First-principles data

Within r2SCAN, from the optical spectrum, Sr₂PtAs (Fm3̄m) is found to have a plasma energy of the free electrons of 4.18 eV.
Within DD-r2SCANH with spin-orbit coupling, LiBaLuS₃ (C2/m) is found to have an excess of the least direct gap over the band gap by DD-r2SCANH of 0.23 eV.
Within G₀W₀@r2SCAN, NaZnInTe₃ (Cc) (start: r²SCAN) is found to have a least direct gap by G0W0 from r2SCAN of 2.38 eV and an excess of the least direct gap over the band gap by G0W0 from r2SCAN of 0.00 eV.
ScIrGe (P6̄2m) was studied in r2SCAN+rVV10, where its formation energy equals -1.03 eV/atom.
Na2LiBN2 (I4/mmm) was studied in HSE, where its magnetic moment equals 0.00 μB/atom.
LiCu₂Si₂ (I4/mmm) (wavelength: 800, thickness: 10) was studied in PBEsol, from the optical spectrum, where its plasma energy of the free electrons equals 6.17 eV.
Within r2SCAN+rVV10, CsTaTe₃ (P6₃/mmc) is found to have a width of the hyperbolic range of photon energy of 0.00 eV, a chroma C* of 13, a lightness L* of 61, a redness a* of 9, a yellowness b* of 10 and a least plasma energy over polarisations of 1.13 eV.
Within r2SCAN+rVV10, lithium orthotellurate (R3̄) is found to have a density of 3.58 g/cm³, an energy above competing phases of -30 meV/atom and a cohesive energy of 4.25 eV/atom.
KLi₂As (Fm3̄m) was studied in GGA-PBE, where its formation energy equals -0.46 eV/atom.
BaAu₂H₂ (P6̄m2) was studied in r²SCAN, where its formation energy equals -0.46 eV/atom.
Within GGA-PBE, AgAsSe₂ (R3̄m) is found to have a density of 6.48 g/cm³, an energy above competing phases of 42 meV/atom, a cohesive energy of 2.76 eV/atom and a states at Fermi level of 0.07 per eV per atom.
Within r²SCAN, RbPdNbS₃ (Cmcm) is found to have a formation energy of -1.03 eV/atom.
Within r²SCAN, SrMg₂Sb₂ (P3̄m1) is found to have a density-of-states mass of the electrons of 1.14 mₑ, an electron mass in the lightest direction of 0.24 mₑ, an electron mass in the heaviest direction of 1.40 mₑ, an electrons' distance to the next band at their edge of 1.82 eV, a density-of-states mass of the holes of 1.18 mₑ and a hole mass in the lightest direction of 0.49 mₑ.
lutetium oxide hydroxide (P2₁/m) was studied in r²SCAN, where its theoretical least direct gap equals 4.43 eV.
Within r²SCAN, NaPd₃H₄ (Cmmm) is found to have a volume of 9.2 Å³/atom.
Within PET-MAD, ThTiO₄ (I4₁/amd) is found to have a rise of pressure for each kelvin at fixed volume and 300 K by a learned potential of 0.37 MPa/K.